DFT results

0.25 ML O(hcp)/Ru(0001)-(2×2), surface Ru atom (bonded to H and 9 Ru; 1.2 Å below the adsorbate-free surface's top heavy atom; one of 3 alike) beside intact adsorbed Hf(NEt2)4, coverage = 0.57/nm2
functional: PBEsol ΔSCF on r2SCAN+rVV10 geometries
remark: its lab check passed, but had no case like this
binding energy of the Ru 3d5/2 photoemission line (zero at the Fermi level, calibrated using one measured line): 279.62 eV
Ru 3d5/2 core-level shift with respect to the substrate line: -0.37 eV